Simulation summary

Crystal & Symmetry & Theory & Formation energy [eV per atom] \\
\hline
ordered ZrTiSi$_{0.25}$Ge$_{0.75}$ & I4mm & DFT-PBEsol & -0.82 \\